DFT results

formula & symmetry & case & functional & near-Fermi-level density of states (DOS, window half-width ≈ 0.2 eV) [states/eV per atom] \\
\hline
Hf3Zr2Ti2N7 & C2/m & (100) surface, 9.8 Å film & r²SCAN & 0.380 \\
Hf6 N5 & No. 12 & (110)-oriented surface, 13.7-Å-thick slab & GGA-PBEsol & 0.406 \\